{"compound": "defect chalcopyrite HgAl2Se4", "space_group": "#82", "method": "r2SCAN", "static dielectric constant": 11.0}
{"compound": "Sr3Ga3SbSi2O14", "space_group": "#150", "method": "r2SCAN", "static dielectric constant": 12.5}
{"compound": "CsGdZnSe3", "space_group": "Cmcm", "method": "r²SCAN+rVV10 and HSE06", "static dielectric constant": 10.2}
{"compound": "tetragonal As2O5", "method": "r2SCAN", "static dielectric constant": 9.0}